Calculated properties

[HSE06 ΔSCF on r2SCAN+rVV10 geometries] bare Si(100), with buckled dimers (p(2×2)), C atom (bonded to O and Mo; C-O 1.14 Å, C-Mo 2.07 Å; one of 3 alike) of intact adsorbed Mo(CO)6, coverage 0.85 per nm² (remark: not checked against measurements; at best metastable, as a reacted form is lower; less sure, as electrons probably drifted into a level that the hole pulls down): core-level C 1s binding-energy shift (relative to C bonded to O and Mo in gaseous hexacarbonylmolybdenum) = -1.22 eV
[r2SCAN+rVV10//rev-vdW-DF2] reaction Me-amd* → CH3NC(CH3)NCH2* + H* on Ru(0001), Me-amd: N,N'-dimethylacetamidinate (remark: the same calculation in rev-vdW-DF2 missed its lab check): E_a from the adsorbed reactant = 0.48 eV
[ωB97M-V//ωB97X-D3(BJ)] electron-capture-induced dissociation of vapor-phase Cu(PH3) into PH3 and Cu⁻ (remark: not checked against measurements): minimum energy thermochemically required for the reaction at 0 K = -0.67 eV
[DFT-r2SCAN] hydrogen interstitial (H_i) in low-density amorphous InGaZnO4, density 4.75 g/cc (remark: a learned potential made the glass; not checked against measurements; in r2SCAN it would probably ionise first at some sites): SD over sites of the lowest one-hop barrier, H moving among the metal atoms, q = -1 = 0.30 eV